At the GFN1-xTB (tight binding) level, Ge3 Si2 Sn1 (#119) (+3% biaxial strain in (001), no Poisson relaxation) (remark: without LO-TO splitting) shows a highest-frequency Γ mode without LO–TO splitting of 295 cm⁻¹.
According to HSEsol, ordered SnS₀.₇₅Se₁.₂₅ (#8) (ordered Cm structure with 46% unlike-atom pairs) has a calculated minimum direct band gap of 1.340 eV.
At the RPBE level, the titanium tantalum oxide TiTaO₄ (#115) shows a total magnetic moment per atom of 0.16 μ_B/atom.
At the DFT-LDA level, CaCo2O4 (Cmcm) (remark: doubtful) shows an electronic density of states near the Fermi level (within about 0.4 eV) of 0.607 states/eV per atom.
According to PBE+D3, GaAl3N4 (P-43m) (-0.8% biaxial strain in the (001) plane) has a directional harmonic mean hole mass ⟨1/m_h*⟩⁻¹ of 0.937 m₀.
At the rev-vdW-DF2 level, TiMoS4 (P-6m2) (remark: doubtful: it includes the strain energy of another functional's geometry) shows an E_form of -1.16 eV atom⁻¹.
Experimentally, ZnSe (zincblende, F-43m) has a hole mass of 0.6 m_e. According to WC, wurtzite ZnSe has a directional harmonic mean hole mass ⟨1/m_h*⟩⁻¹ of 0.237 m₀.
At the PET-OMat-S (machine-learned potential) level, wurtzite AlAs (#186) (biaxial ε_∥ = +2.4%, (10-10) plane) shows an energy relative to the unstrained structure of 11.79 meV per atom and a half-trace of the in-plane stress tensor (compression negative) of 3.270 GPa.
In experiments on HfO2 (phase not stated), the band gap is 5.68 eV (approximate value). At the HSE06@PBE level, cubic HfO₂ (#225) shows a calculated E_g of 5.69 eV.
At the DFT (PBE) level, the potassium strontium bromide KSrBr₃ (#127) shows a lowest zone-centre optic mode frequency (negative when imaginary) of -34.20 cm⁻¹, an average ε_∞ of 2.724, a polarization-averaged long-wavelength refractive index of 1.651 and an optical anisotropy Δn (n_e − n_o) of 0.008.
At the LDA (VWN) level, the hafnium titanium molybdenum carbide HfTiMo₂C₄ (#12) shows an electronic density of states near the Fermi level (within about 0.2 eV) of 0.336 states/eV per atom.
At the DFT-LDA level, Sc2CN (R-3m) shows an E_form of -1.42 eV atom⁻¹.
At the HSE06@PBE level, HfZrO4 (Pmmn) (+1.6% biaxial strain in the (001) plane) shows a calculated E_g of 5.93 eV.
At the DFT (PBEsol) level, the thallium indium antimonide TlInSb₂ (#123) (fixed TlInBi₂ cell) shows an electronic density of states near the Fermi level (within about 0.2 eV) of 0.468 states/eV per atom and an average electron speed at the Fermi level of 8.182 10⁵ m/s.
At the DFT (PBEsol) level, Ti2IrPtSi4 (Pm) (+2.25% shear strain between [010] and [100]) shows an electronic density of states near the Fermi level (within about 0.2 eV) of 0.447 states/eV per atom, an energy relative to the unstrained structure of 1.287 meV per atom and a τ of 1.294 GPa.
According to PBE+D3(BJ), HfSnO4 (P-3m1) (-2% biaxial strain in the (0001) plane) has a lattice parameter along the a axis of 3.160 Å, a lattice parameter c of 9.317 Å, a density of 7.444 g cm⁻³, an average nearest-neighbor distance of 2.090 Å, a min. Sn–1NN distance of 2.100 Å and a longest Sn–neighbour distance in the first coordination sphere of 2.100 Å.